Simulation summary

According to HSE06 hybrid DFT, interstitial O at the CoSi2(001)/Si0.5Ge0.5(001) interface (1.62×10¹⁴ cm⁻²) (remark: the contact is strongly strained; an idealized interface; the same calculation in r2SCAN failed its lab check) has an energy of an interstitial in bulk Si0.5Ge0.5 relative to the main interface site of 0.11 eV, an energy difference, interfacial interstitial minus principal interface site of 0.00 eV and an energy of an interstitial in bulk CoSi2 relative to the main interface site of 1.15 eV. At the r²SCAN with HSE06's opening level, amorphous SiO2/largely crystalline HfO2 with an oxide layer of 75% B and 25% P (remark: a learned potential made the glass) shows a computed band gap of the slab of 4.945 eV. According to r²SCAN with hybrid band edges, amorphous Ti0.7Hf0.3O2 on Ge (remark: a learned potential made the glass; this method failed its lab check) has an electron injection barrier of 1.315 eV and a hole injection barrier of 2.983 eV. At the r²SCAN+rVV10 level, cubic perovskite KMgH3(100) on top of orthorhombic K2PtS2(011) shows a separation work of 0.59 J m-2, a shortest film–substrate distance of 2.55 Å and a dipole-induced potential shift at the interface of -0.26 eV. According to r²SCAN+rVV10, hexagonal Ta2GaC(0001) on top of rhombohedral RbHoO2(0001) has a shortest film–substrate distance of 3.99 Å and a dipole-induced potential shift at the interface of 3.73 eV. According to HSE06 + spin-orbit coupling, the MgTe0.0625S0.9375–MgSe0.1875S0.8125 heterointerface, coherently strained to (001)-oriented GaAs has a conduction-band offset (second layer minus the first layer) of -0.018 eV, a valence-band offset (first layer minus the second layer) of 0.493 eV, a computed Eg(first layer) of 3.631 eV and a computed Eg(second layer) of 4.106 eV. According to r²SCAN+rVV10, hexagonal BaAg5(11-21) on top of rhombohedral ZnPdF6(01-12) has a shortest film–substrate distance of 2.17 Å and a dipole-induced potential shift at the interface of -4.38 eV. At the r²SCAN+rVV10 with HSE06 band edges level, the monoclinic Ba3As14(010)/rhombohedral BaTiO3(11-20) heterointerface shows a valence-band offset (film minus the substrate) of 2.03 eV and a conduction-band offset (film minus the substrate) of 0.13 eV. According to r²SCAN+rVV10, orthorhombic ZrPtGe(001) on top of hexagonal WSe2(0001) (remark: this method failed a lab check: work of separation) has a separation work of 0.74 J m-2. According to r²SCAN+rVV10 with HSE06 band edges, R-3c AlF3(10-14) on F-43m InP(110) has a valence-band offset (film minus the substrate) of -6.60 eV and a conduction-band offset (film minus the substrate) of 2.77 eV. According to r²SCAN+rVV10 with HSE06 band edges, the cubic AlAs(110)/tetragonal CuInS2(110) heterointerface (remark: this method missed its lab check) has a conduction-band offset (film minus the substrate) of 1.00 eV. According to r2SCAN meta-GGA, a film of crystalline Ta3Ni on Al2O3, interfacial oxygen 4.5 nm⁻² (remark: a learned potential made the glass; this method failed its lab check) has a WF_eff of 4.098 eV.